Calculations on NiAu11Tl5GeAs4P8(001) surface (space group Pm) (slab: large) with r²SCAN yield an E_ads(H) from r2SCAN of -0.07 eV, a CO adsorption energy (r2SCAN) of -0.99 eV and a ΔE(H*) − ΔE(CO*) computed with r2SCAN of 0.92 eV.

Calculations on YTa3C4(01-18) surface (space group R-3m) with r²SCAN yield an E_ads(H) from r2SCAN of -0.71 eV.